| Crystal | Symmetry | Case | Method | Remark | Result |
|---|---|---|---|---|---|
| vanadium trialuminide | I4/mmm, no. 139 | Al on the vanadium site (Al_{V}), Strukturbericht D0_22 | PBEsol + dilute-defect thermodynamics | not checked against measurements | E_f^eff (300 °C, stoichiometric) 1.89 eV; apparent defect formation energy at 300 °C, 0.2 at.% excess Al 0.20 eV; apparent defect formation energy at 300 °C, 0.2 at.% excess V 3.15 eV |
| platinum dialuminide | Fm-3m, no. 225 | Pt on the Al site (Pt_{Al}) | PBEsol + dilute-defect thermodynamics | not checked against measurements | E_f^eff (300 °C, stoichiometric) 2.65 eV; apparent defect formation energy at 300 °C, 0.2 at.% excess Al 3.73 eV; apparent defect formation energy at 300 °C, 0.2 at.% excess Pt 2.12 eV |